DFT results

Sn2Ge2SeTe3 (space group Cm) by DFT (PBE) -> ΔHf -0.21 eV/atom
Pb3C2Ge (space group Imm2) by DFT (PBEsol) -> ΔHf 1.13 eV/atom
BaAuTeF (space group P4/nmm) by r2SCAN meta-GGA (remark: doubtful: it includes the strain energy of another functional's geometry) -> ΔHf -2.03 eV/atom
In5NP2As2 (space group R3m) by DFT-LDA (remark: doubtful: it includes the strain energy of another functional's geometry) -> ΔHf -0.09 eV/atom
Sc2InN3 (space group C2/m) by revPBE (remark: doubtful: it includes the strain energy of another functional's geometry) -> ΔHf -0.98 eV/atom
TaNb3CO3 (space group R3m) by DFT (PBE) -> ΔHf -1.26 eV/atom
NiAs-type cobalt arsenide by DFT (PBEsol) -> ΔHf -0.34 eV/atom [measured: CoAs (Pnma): formation enthalpy -40.6 kJ/mol (298.15 K)]
Ca2HfZrO6 (space group P4/mmm) by DFT-LDA -> ΔHf -3.58 eV/atom